At the r²SCAN+rVV10 level, a SrTiO₃–CaZrO₃ perovskite superlattice with (111) orientation ((3,1) stacking, σ = 0, R3, pseudocubic setting, a ≤ b ≤ c) (remark: this method missed its lab check; the cell is polar, so this may be a frozen ferroelectric's response; omits the quantum motion that keeps real SrTiO3 non-polar) shows a relative weight of the soft mode in the phonon part of the permittivity (E ∥ c) of 0.29.
According to DD-r²SCAN, a nearest-neighbor v_Ga–S_O pair in beta-Ga₂O₃ (C2/m) (global-minimum configuration found for each charge state) (remark: not checked against measurements) has a charge-state -3 relaxation volume, Fermi level pinned to the valence band edge of 7.7 Å^3, a relaxation volume for q = -3, EF at the CBM of -13.8 Å^3, a change in formation energy per unit tensile biaxial strain in the (001) plane for charge state -3 with the Fermi level at the valence band maximum of 31 meV/% and a formation energy change per unit tensile strain under [100] uniaxial stress, q = -3, EF at the valence band maximum of -62 meV/%.
At the optB86b-vdW on r²SCAN geometries level, vacancy-assisted silver migration in hexagonal AlNTi₂ (P6₃/mmc) (occupying the Al lattice site, associated with a missing Al atom) (remark: not checked against measurements; activation energies built on it missed their lab check) shows a barrier to migration parallel to the (001) plane of 0.72 eV and a highest saddle-point energy for solute jumps, relative to the most stable solute–vacancy pair of 0.63 eV.
At the HSE06 at r²SCAN's lattice level, a nearest-neighbor Si_In–Cd_In pair in InP (charge 0, Cs symmetry, local vibrational mode: the highest of 8 found about its light atoms, mainly a stretch of P-Si) (remark: further local modes may be missing) shows an ω_harm (64-site cell, 1 k-point) of 438 cm⁻¹.
According to LAK on r²SCAN geometries, an H atom (neighbours Ga at 1.56 Å (which has 4 O); nearest O at 2.56 and 2.59 Å) at an O vacancy holding one H (charge -1; as H on metal; the missing O was bonded to 1 In and 2 Ga; nearest metals Ga at 1.6 Å, In at 1.7 Å, Ga at 2.1 Å, Ga at 3.2 Å and Ga at 3.8 Å) in amorphous oxide of In and Ga in the atomic ratio 1:2 (remark: such values missed their lab check, which had only other elements; a learned potential made the glass; metals trap two of the electrons, and in HSE06 such forms are almost never as stable as charge +1) has a NQCC C_Q for ²H of 0.080 MHz and a quadrupolar asymmetry parameter ηQ of 0.03.
According to r²SCAN+rVV10, the reaction CH2* → CH* + H* (decomposition of an adsorbed fragment; the group's H moves to a surface Ge atom that is three or more bonds from its site) bridging neighbouring atoms of two dimers in one row (Ge and Ge) on otherwise clean Si(001)-2×1, with its top layer of Ge (2.36 nm² cell) (remark: a state with two lone dangling bonds may have a lower, spin-polarized form; its k-points omit Γ, so the gap may be too wide; the surface rearranged as it relaxed) has a calculated electronic gap of the thin slab model with its surface states after reaction and before any product desorbs of 0.64 eV.
At the HSE06 on r²SCAN geometries level, a Zn atom (bonded to 4 O; 2.89 Å from the defect) at interstitial H (charge +1; as a hydroxyl; nearest metals Zn at 2.5 Å, Ga at 2.5 Å, Zn at 2.6 Å, Zn at 2.9 Å and Zn at 3.1 Å) in amorphous oxide of Ga and Zn in the atomic ratio 1:2 (remark: such values missed their lab check; a learned potential made the glass; the sign means little, as η is near 1) shows a nuclear quadrupole coupling constant C_Q of ⁶⁷Zn of -23.6 MHz.
According to PBEsol ΔSCF on r²SCAN+rVV10 geometries, a Ga atom (bonded to 3 Cl, and to 3 O of the surface) of intact adsorbed GaCl3 on clean α-Al₂O₃(0001) surface (surface coverage 0.73 nm⁻²) (remark: its lab check passed, but had no case like this; its calibration, in a metal, may not carry over) has a Ga 2p3/2 binding energy (referenced to the vacuum level of the adsorbate-free surface, calibrated to one measured line) of 1123.75 eV.